Task: estimate the DFT-PBEsol result for Co4 Ir1 Ta1 (F-43m, No. 216) ((001) biaxial strain, ε = -0.75%).
Answer: electronic density of states near the Fermi level (within about 0.2 eV) 1.658 states/eV per atom, spin polarization near the Fermi level -55.68 %, largest atomic spin magnetic moment 1.222 μ_B, magnetocrystalline anisotropy energy (MAE, easy axis positive) -0.026 meV/atom, Ku -0.348 MJ/m³ and element-resolved orbital moment for the most magnetic element 0.051 μ_B

Task: estimate the LAK result for NiAs-type niobium monosulfide (under uniaxial strain of -1.5% in the [1-100] direction).
Answer: electronic density of states near the Fermi level (within about 0.2 eV) 0.647 states/eV per atom and average band velocity magnitude at EF 5.540 10⁵ m/s

Q: What does DFT-r2SCAN give for Mg1 Sn2 Y3 (P4/mmm, No. 123)?
A: The electronic density of states near the Fermi level (within about 0.2 eV) is 0.671 states/eV per atom.

Q: What does BEEF-vdW give for Sc5SbBi4 (Immm)?
A: The electronic density of states near the Fermi level (within about 0.2 eV) is 0.197 states/eV per atom.

Q: What does DFT-r2SCAN give for hcp gold (P63/mmc, No. 194)?
A: The electronic density of states near the Fermi level (within about 0.2 eV) is 0.279 states/eV per atom and the average band velocity magnitude at EF is 13.97 10⁵ m/s.

Q: What does MS-B86bl give for Pd1 Si2 (C2/m, No. 12)?
A: The electronic density of states near the Fermi level (within about 0.2 eV) is 0.258 states/eV per atom.

Task: estimate the mBEEF result for C3 Pb1 Si6 (R3m, No. 160).
Answer: electronic density of states near the Fermi level (within about 0.2 eV) 0.137 states/eV per atom

Q: What does WC give for ordered AuNbSe0.5S2.5 (Cm, No. 8)?
A: The electronic density of states near the Fermi level (within about 0.2 eV) is 0.054 states/eV per atom.

Q: What does MS1 give for Ca1 Ge1 Pt2 Si1 (P4/nmm, No. 129)?
A: The electronic density of states near the Fermi level (within about 0.2 eV) is 0.440 states/eV per atom.

Task: estimate the DFT-r2SCAN result for Al4 V5 (I4/mmm, No. 139) ((110) biaxial strain, ε = -0.5%).
Answer: electronic density of states near the Fermi level (within about 0.2 eV) 0.527 states/eV per atom, energy relative to the unstrained structure 0.606 meV/atom and average in-plane normal stress (+ tensile, − compressive) -1.399 GPa

Q: What does DFT-PBEsol give for Fe3 La2 Sb4 Zn1 (P-4m2, No. 115)?
A: The electronic density of states near the Fermi level (within about 0.2 eV) is 0.890 states/eV per atom, the spin polarization near the Fermi level is -33.62 % and the largest atomic spin magnetic moment is 2.284 μ_B.

Task: estimate the DFT-r2SCAN result for Ge2 Hf1 Ni1 (Pmn21, No. 31).
Answer: electronic density of states near the Fermi level (within about 0.2 eV) 0.385 states/eV per atom

Q: What does DFT-r2SCAN give for scandium antimonide (P63/mmc, No. 194) (relaxed from the NiAs structure type)?
A: The electronic density of states near the Fermi level (within about 0.2 eV) is 0.188 states/eV per atom, the average band velocity magnitude at EF is 4.916 10⁵ m/s, the arithmetic mean of the Voigt and Reuss shear moduli is 43.63 GPa, the E_Hill is 108.5 GPa, the E − E_rocksalt is 2.73 meV/atom and the Poisson's ratio from the Hill-averaged bulk and shear moduli is 0.243.

Q: What does DFT (LDA) give for PtNi2Ge4 (R-3m)?
A: The electronic density of states near the Fermi level (within about 0.2 eV) is 0.329 states/eV per atom.

Task: estimate the r²SCAN+SOC result for Pd3 S1 (Cmcm, No. 63) (under uniaxial strain of +1.5% in the [100] direction).
Answer: electronic density of states near the Fermi level (within about 0.2 eV) 0.356 states/eV per atom

Task: estimate the DFT-HSE06 result for B3 P1 Ta4 (R-3m, No. 166).
Answer: electronic density of states near the Fermi level (within about 0.2 eV) 0.171 states/eV per atom

Task: estimate the SCAN result for Hf1 S2 Te2 W1 (P3m1, No. 156).
Answer: electronic density of states near the Fermi level (within about 0.2 eV) 0.233 states/eV per atom

Q: What does HSE06+D3(BJ) give for Bi1 Ga1 Se2 Te1 (P3m1, No. 156) ((0001) biaxial strain, ε = -0.8%)?
A: The electronic density of states near the Fermi level (within about 0.2 eV) is 0.021 states/eV per atom.

Q: What does r²SCAN+rVV10 give for V3Co (Pm-3n) (-2% biaxial strain in the (110) plane)?
A: The electronic density of states near the Fermi level (within about 0.2 eV) is 0.644 states/eV per atom, the energy relative to the unstrained structure is 13.43 meV/atom and the average in-plane normal stress (+ tensile, − compressive) is -9.077 GPa.

Q: What does SCAN give for Nb2PtLi3 (Pmm2)?
A: The electronic density of states near the Fermi level (within about 0.2 eV) is 0.543 states/eV per atom.

Task: estimate the vdW-DF result for Co1 Ru3 W1 (Cm, No. 8) (under uniaxial strain of -0.5% in the [001] direction).
Answer: electronic density of states near the Fermi level (within about 0.2 eV) 1.010 states/eV per atom

Task: estimate the r²SCAN-L result for Al2 Cu2 Ir1 Pt1 (Fmm2, No. 42).
Answer: electronic density of states near the Fermi level (within about 0.2 eV) 0.494 states/eV per atom

Q: What does r²SCAN-L give for Au3 Ta1 Te4 (P-42m, No. 111) ((001) biaxial strain, ε = -1%)?
A: The electronic density of states near the Fermi level (within about 0.2 eV) is 0.083 states/eV per atom.

Q: What does MS-B86bl give for Mn3 Nb1 Ti2 (P4/mmm, No. 123) (remark: doubtful: the k-mesh, or the interpolation on it, may be too coarse)?
A: The electronic density of states near the Fermi level (within about 0.2 eV) is 0.964 states/eV per atom.